Simulation summary

| compound | space group | system | functional | remark | result | experimental value |
|---|---|---|---|---|---|---|
| trigonal Cd1 Mg5 S6 | #157 | (11-20) face | DFT-r2SCAN | - | surface energy 0.60 J/m2 | - |
| monoclinic Ba1 Ge1 Mg3 N4 | #8 | - | DFT-r2SCAN | - | bulk modulus 113 GPa | - |
| trigonal Mn1 O9 Sr3 Ti2 | #164 | - | Boltzmann equation in the hybrid HSE06 | without scattering by spins | ratio of the best direction's lattice thermal conductivity to the worst's at 300 K by the Boltzmann equation in HSE06 1.00; lattice thermal conductivity in its worst direction at 300 K by the Boltzmann equation in HSE06 7.37 W/(m K); mean lattice thermal conductivity in HSE06 at 300 K 7.38 W/(m K) | - |
| tetragonal Ge3 Pt2 | #116 | - | DFT-r2SCAN | - | volume 17.3 Å³/atom | - |
| orthorhombic ordered Sc0.5Ga0.5N | #26 | - | DFT-r2SCAN | - | shear modulus 55 GPa; Young's modulus 148 GPa | - |
| triclinic ordered Li2Ge1.5Si0.5O5 | #1 | - | DFT-r2SCAN | - | formation energy -2.21 eV/atom | - |
| Na2GeO3 | Cmc21 | - | Boltzmann equation in r²SCAN | - | share of the lattice thermal conductivity that is tunnelling between modes at 300 K by the Boltzmann equation in r2SCAN 7.77 %; ratio of the best direction's lattice thermal conductivity to the worst's at 300 K by the Boltzmann equation in r2SCAN 1.44; lattice thermal conductivity in its worst direction at 300 K by the Boltzmann equation in r2SCAN 4.30 W/(m K); mean width of the phonons, as a share of their frequency, at 300 K by the Boltzmann equation in r2SCAN 2.72 %; mean lattice thermal conductivity at 300 K by the Boltzmann equation in r2SCAN 4.99 W/(m K) | - |
| orthorhombic ordered Mg0.5Cd0.25Zn0.25S | #31 | - | r²SCAN+rVV10 | - | formation energy -1.26 eV/atom | - |
| orthorhombic Si1 Tc2 | #62 | - | DFT-r2SCAN | - | highest zone-centre line's slope with pressure 2.63 cm⁻¹ per GPa; highest zone-centre line's Grüneisen parameter 1.47; highest Raman-active line's slope with pressure 2.63 cm⁻¹ per GPa; least Grüneisen parameter of a zone-centre line above 50 cm⁻¹ -1.14; bulk modulus under hydrostatic pressure 238 GPa; highest vibration at Γ, without the longitudinal shift 426 cm⁻¹ | - |
| orthorhombic Au2 Cu1 La2 | #71 | - | DFT-r2SCAN | - | bulk modulus 76 GPa | - |
| cubic ordered Hg0.25Cd0.75Se | #215 | - | r²SCAN+rVV10 | - | density 6.21 g/cm³; energy above competing phases 9 meV/atom; cohesive energy 2.54 eV/atom | - |
| orthorhombic Al1 Cd1 Sb1 Te1 | #31 | start: r²SCAN | GW (G0W0@r²SCAN) | - | computed band gap 2.13 eV | - |
| orthorhombic ordered MgTe0.25Se0.75 | #31 | temperature: 300, mass of: Mg, mass: 112.4 | Boltzmann equation in r²SCAN+rVV10, with Mg's mass set to 112.4 | - | share of the lattice thermal conductivity that is tunnelling between modes at 300 K by the Boltzmann equation in r2SCAN, with one element's mass changed 2.21 %; share of the heat-carrying phonons' scattering that is by four-phonon collisions at 300 K by the Boltzmann equation in r2SCAN, with one element's mass changed 12.7 %; free path beyond which half of the heat is carried at 300 K by the Boltzmann equation in r2SCAN, with one element's mass changed 108.4 nm; lattice thermal conductivity along a at 300 K by the Boltzmann equation in r2SCAN, with one element's mass changed 6.47 W/(m K); lattice thermal conductivity along b at 300 K by the Boltzmann equation in r2SCAN, with one element's mass changed 6.38 W/(m K); lattice thermal conductivity along c at 300 K by the Boltzmann equation in r2SCAN, with one element's mass changed 6.94 W/(m K) | - |
| monoclinic Br3 Cl3 Mo1 Rb1 | #8 | - | r²SCAN+U+rVV10 | - | density 3.46 g/cm³; energy above competing phases 127 meV/atom | - |
| tetragonal F1 Sb1 Sr1 Zn1 | #129 | - | DFT-r2SCAN | - | volume 21.8 Å³/atom | - |
| trigonal I3 Ir2 La4 | #164 | - | DFT-r2SCAN | - | spread of the superconducting gap over the Fermi surface in r2SCAN 25 %; coherence length without defects in r2SCAN 245 nm; London penetration depth without defects in r2SCAN 119 nm; product of λ and the phonons' mean square energy 47.4 meV²; logarithmic mean energy of the phonons that couple in r2SCAN 7.9 meV | - |
| gamma-Mg2SiO4 | - | - | r²SCAN+U | - | net magnetic moment 0.00 μB/atom | - |
| orthorhombic Cd1 Hg2 Se2 Te1 | #36 | - | r²SCAN+rVV10 | - | shear modulus 13 GPa; Young's modulus 35 GPa | - |
| tetragonal Ba3 F2 In2 O5 | #139 | - | DFT-r2SCAN | - | shear modulus 39 GPa; Young's modulus 103 GPa | - |
| monoclinic Se3 Sr1 V1 | #4 | - | DFT-r2SCAN | - | formation energy -1.35 eV/atom | - |
| rhombohedral ordered Cd0.8Zn0.2Te | #160 | - | DFT-r2SCAN | - | density 5.64 g/cm³; energy above competing phases 14 meV/atom; cohesive energy 2.26 eV/atom | - |
| rhombohedral Bi1 Sn3 Te4 | #166 | - | r²SCAN+rVV10 | - | plasma frequency along a 5.06 eV; plasma frequency along b 5.06 eV; plasma frequency along c 3.34 eV; highest plasma frequency of any direction 5.06 eV | - |
| Ca3Pd2Bi3 | Cmcm | - | DFT-r2SCAN | - | mean ε2 of the transitions between bands from 800 to 2500 nm 16.6; mean absorption of a small sphere in water from 700 to 1350 nm 6.3 μm² per μm³; mean absorption of a small sphere in water from 400 to 700 nm 15.5 μm² per μm³ | - |
| orthorhombic S3 Tm4 | #65 | (010) face | DFT-r2SCAN | - | surface energy 0.82 J/m2 | - |
| kesterite Ag2ZnGeS4 | - | temperature: 300 | Boltzmann equation in PET-OMAD, on a structure that the potential relaxed and DFT didn't | - | share of the lattice thermal conductivity that is tunnelling between modes at 300 K by the Boltzmann equation in a learned potential 8.38 %; share of the heat-carrying phonons' scattering that is by four-phonon collisions at 300 K by the Boltzmann equation in a learned potential 30.5 %; free path beyond which half of the heat is carried at 300 K by the Boltzmann equation in a learned potential 21.8 nm; lattice thermal conductivity along a at 300 K by the Boltzmann equation in a learned potential 1.19 W/(m K); lattice thermal conductivity along b at 300 K by the Boltzmann equation in a learned potential 1.19 W/(m K); lattice thermal conductivity along c at 300 K by the Boltzmann equation in a learned potential 1.29 W/(m K) | - |
| tetragonal In1 La2 O2 | #139 | (105) face | DFT-r2SCAN | - | surface energy 0.74 J/m2 | - |
| stannite-type Cu2CdSiTe4 | - | - | r²SCAN+rVV10 | - | density 5.86 g/cm³; energy above competing phases 8 meV/atom; cohesive energy 3.26 eV/atom | density 5.8811 g/cm³ (tetragonal, calculated from X-ray cell) |
| orthorhombic Hf2 N1 Zr1 | #71 | - | G0W0@r²SCAN | - | lifetime of electrons at 2 eV by G0W0 4.8 fs; inelastic mean free path of electrons at 2 eV by G0W0 1.9 nm; inelastic mean free path of electrons at 5 eV by G0W0 0.5 nm; lifetime of holes at 2 eV by G0W0 2.8 fs; inelastic mean free path of holes at 2 eV by G0W0 0.98 nm | - |
| C15 LaAl2 | - | - | r²SCAN+rVV10, Reuss's bound at 300 K | - | Reuss bulk modulus at 300 K by r2SCAN with dispersion forces 68.8 GPa | bulk modulus 69 GPa |
| monoclinic Cr1 La1 O6 P1 | #9 | temperature: 300, mass of: P, mass: 121.8 | Boltzmann equation in r²SCAN+U, with P's mass set to 121.8 | - | mean width of the phonons, as a share of their frequency, at 300 K by the Boltzmann equation in r2SCAN+U, with one element's mass changed 2.75 %; share of the lattice thermal conductivity that is tunnelling between modes at 300 K by the Boltzmann equation in r2SCAN+U, with one element's mass changed 12.71 %; share of the heat-carrying phonons' scattering that is by four-phonon collisions at 300 K by the Boltzmann equation in r2SCAN+U, with one element's mass changed 4.7 %; free path beyond which half of the heat is carried at 300 K by the Boltzmann equation in r2SCAN+U, with one element's mass changed 18.1 nm | - |
| triclinic Mg11 O26 V6 | #2 | - | r²SCAN+U | - | formation energy -2.77 eV/atom | - |
| trigonal Ba4 I3 Te2 | #164 | - | r²SCAN, for the best-conducting or the mean polarisation | - | photon energy at which transitions between bands give an ε2 of 1 for the best-conducting or the mean polarisation 0.65 eV; energy of the lowest plasmon for the best-conducting or the mean polarisation 1.20 eV | - |